Crystal & Theory & Remark & Log10 of an upper bound on the high-pressure rate constant in s⁻¹ (200 °C) & Log10 of an upper bound on the high-pressure rate constant in s⁻¹ (300 °C) & Log10 of an upper bound on the high-pressure rate constant in s⁻¹ (400 °C) \\
\hline
gas-phase reaction SF3 → SF2 + F & a collision-limit estimate on CCSD(T)//PBE0-D3(BJ) & not checked against measurements & -8.6 & -4.3 & -1.3 \\